Formula	Case	Method	Remark	Result
ferroelectric Pca21-phase ZrO2 with uncompensated V_O (4.69% of O sites)	stress-free, Zr32O61 cell, lowest unconstrained path found for polarization reversal in 32 formula units	r2SCAN+rVV10	not checked against measurements; the saddle is unconfirmed; a path that begins at a vacancy wasn't tried	switching barrier 38.5 meV per formula unit
wurtzite GaN alloyed with Ca and Hf at 16.7% and 16.7% of the cation sites, respectively	stress-free, one quasi-random Ga32Ca8Hf8N48 cell, lowest unconstrained path found for polarization reversal in 48 formula units	GGA-PBEsol	not checked against measurements	switching barrier 69.5 meV per formula unit
noncentrosymmetric orthorhombic Pca2₁ polymorph of ZrO2	(111) film at +1% biaxial strain, uniform polarization reversal with the polar and spacer layers swapping roles	GGA-PBEsol	not checked against measurements	switching barrier 38.0 meV per formula unit; spontaneous polarization (half the charge switched along c) 51.9 μC/cm²
polar orthorhombic Hf0.5Zr0.5O2 (space group 29) with cation-site La at 6.25% and compensating O vacancies on 1.56% of the O sublattice	(111) film at +2% biaxial strain, one quasi-random Hf15Zr15La2O63 cell, lowest unconstrained path found for polarization reversal in 32 formula units	r2SCAN+rVV10	not checked against measurements	switching barrier 17.8 meV per formula unit